First-principles data

| compound | symmetry | theory | density of states within about 0.2 eV of the Fermi energy [states/eV per atom] |
|---|---|---|---|
| ordered Ta0.25Nb0.75 | Cmcm, #63 | WC | 1.488 |